DFT results

## Cs2SrMnCl6 (Fm-3m)
r2SCAN+U+rVV10 results
average Cs Bader charge: 0.88 e
average Sr Bader charge: 1.60 e
average Mn Bader charge: 1.47 e
average Cl Bader charge: -0.81 e

## C₁₈H₃₀CoN₈O₁₀ (P1̄)
r2SCAN+rVV10 results
average Co Bader charge: 1.43 e
average C Bader charge: 0.60 e
average O Bader charge: -1.28 e
average N Bader charge: -1.08 e
average H Bader charge: 0.31 e

## beta-Zn₂P₂O₇ (C2/m)
DFT-r2SCAN results
average Zn Bader charge: 1.47 e
average P Bader charge: 3.90 e
average O Bader charge: -1.53 e

## Mg-In-Bi compound Mg₂In₅Bi (Pbam)
DFT-r2SCAN results
average Mg Bader charge: 1.41 e
average In Bader charge: -0.37 e
average Bi Bader charge: -0.98 e

## lithium yttrium rhenium nitride (Li₂YReN₄) (C2)
DFT-r2SCAN results
average Li Bader charge: 0.89 e
average Y Bader charge: 2.06 e
average Re Bader charge: 2.30 e
average N Bader charge: -1.53 e

## K₂Cd₂OSe₂ (C2/m)
r2SCAN+rVV10 results
average K Bader charge: 0.82 e
average Cd Bader charge: 0.85 e
average O Bader charge: -1.32 e
average Se Bader charge: -1.01 e

## strontium platinum tin germanide (Sr₂Pt₄Sn₃Ge) (P4̄m2)
DFT-r2SCAN results
average Sr Bader charge: 1.45 e
average Pt Bader charge: -1.20 e
average Sn Bader charge: 0.57 e
average Ge Bader charge: 0.20 e

## Ta-W-Mn compound TaWMn₄ (P3̄m1)
DFT-r2SCAN results
average Ta Bader charge: 0.71 e
average W Bader charge: -0.11 e
average Mn Bader charge: -0.15 e

## Ca-La-Y-Co compound CaLaY₂Co (P4/mmm)
DFT-r2SCAN results
average Ca Bader charge: 1.00 e
average La Bader charge: 0.59 e
average Y Bader charge: 0.56 e
average Co Bader charge: -2.70 e

## C10H14CdN8O2 (P-1)
r2SCAN+rVV10 results
average Cd Bader charge: 1.42 e
average C Bader charge: 1.14 e
average O Bader charge: -1.25 e
average N Bader charge: -1.41 e
average H Bader charge: 0.07 e

## Rb4TlCl5 (I4/m)
r2SCAN+rVV10 results
average Rb Bader charge: 0.85 e
average Tl Bader charge: 0.72 e
average Cl Bader charge: -0.82 e

## cadmium beryllium telluride (Cd₃BeTe₄) (P4̄3m)
r2SCAN+rVV10 results
average Cd Bader charge: 0.59 e
average Be Bader charge: 1.55 e
average Te Bader charge: -0.83 e

## CuGaGeS₄ (I4̄)
DFT-r2SCAN results
average Cu Bader charge: 0.54 e
average Ga Bader charge: 1.30 e
average Ge Bader charge: 1.39 e
average S Bader charge: -0.81 e

## Mn-Ni-Zn-Ga compound MnNiZnGa (F4̄3m)
DFT-r2SCAN results
average Mn Bader charge: 0.51 e
average Ni Bader charge: -0.41 e
average Zn Bader charge: 0.01 e
average Ga Bader charge: -0.12 e

## Sc-Ir-In compound Sc₃Ir₂In₄ (P6̄)
DFT-r2SCAN results
average Sc Bader charge: 1.55 e
average Ir Bader charge: -1.84 e
average In Bader charge: -0.24 e

## potassium thallium ruthenium bromide (KTlRuBr₆) (P3̄1c)
r2SCAN+rVV10 results
average K Bader charge: 0.85 e
average Tl Bader charge: 0.97 e
average Ru Bader charge: 0.86 e
average Br Bader charge: -0.45 e

## LaGdV2O8 (I-4m2)
DFT-r2SCAN results
average La Bader charge: 2.25 e
average Gd Bader charge: 2.27 e
average V Bader charge: 2.26 e
average O Bader charge: -1.13 e

## C₉H₄Cl₆O₄ (P2₁)
r2SCAN+rVV10 results
average C Bader charge: 0.49 e
average H Bader charge: 0.39 e
average O Bader charge: -1.23 e
average Cl Bader charge: -0.17 e

## NbOF3 (P-421m)
r2SCAN+rVV10 results
average Nb Bader charge: 3.02 e
average O Bader charge: -1.08 e
average F Bader charge: -0.65 e

## cesium rubidium potassium chloride (CsRb₂K₃Cl₆) (C2/m)
r2SCAN+rVV10 results
average Cs Bader charge: 0.84 e
average Rb Bader charge: 0.85 e
average K Bader charge: 0.85 e
average Cl Bader charge: -0.85 e

## wurtzite-derived Mg₂SbN₃
DFT-r2SCAN results
average Mg Bader charge: 1.70 e
average Sb Bader charge: 2.31 e
average N Bader charge: -1.91 e

## Fe-Co-Pt compound Fe₆CoPt₅ (Immm)
DFT-r2SCAN results
average Fe Bader charge: 0.71 e
average Co Bader charge: 0.05 e
average Pt Bader charge: -0.86 e

## BaCa4 (I4/m)
DFT-r2SCAN results
average Ba Bader charge: 0.56 e
average Ca Bader charge: -0.14 e

## La5Ir2Ag2 (Cmce)
DFT-r2SCAN results
average La Bader charge: 1.28 e
average Ir Bader charge: -1.93 e
average Ag Bader charge: -1.27 e

## Mg-Ag-Ga compound Mg₃Ag₂Ga (P4/mmm)
DFT-r2SCAN results
average Mg Bader charge: 1.55 e
average Ag Bader charge: -1.56 e
average Ga Bader charge: -1.53 e

## Y-Hf-Ir-Ga compound Y₂HfIr₄Ga₃ (P4̄m2)
DFT-r2SCAN results
average Y Bader charge: 1.84 e
average Hf Bader charge: 1.64 e
average Ir Bader charge: -1.54 e
average Ga Bader charge: 0.27 e

## strontium calcium iridium silicide (SrCaIr₂Si₂) (P4mm)
DFT-r2SCAN results
average Sr Bader charge: 1.26 e
average Ca Bader charge: 1.30 e
average Ir Bader charge: -1.53 e
average Si Bader charge: 0.25 e

## Ca2Au3In4Si2 (Cmmm)
DFT-r2SCAN results
average Ca Bader charge: 1.45 e
average Au Bader charge: -1.29 e
average In Bader charge: 0.44 e
average Si Bader charge: -0.39 e

## C₁₅H₁₁Cl₂NO₄ (P1̄)
r2SCAN+rVV10 results
average C Bader charge: 0.12 e
average H Bader charge: 0.15 e
average O Bader charge: -0.84 e
average N Bader charge: 0.37 e
average Cl Bader charge: -0.24 e

## strontium zinc fluoride (Sr₂Zn₇F₁₈) (P1̄)
DFT-r2SCAN results
average Sr Bader charge: 1.78 e
average Zn Bader charge: 1.51 e
average F Bader charge: -0.78 e

## La2Al17 (R-3m)
DFT-r2SCAN results
average La Bader charge: 1.32 e
average Al Bader charge: -0.15 e

## In-Al compound In₂Al (C2/c)
DFT-r2SCAN results
average In Bader charge: -0.07 e
average Al Bader charge: 0.14 e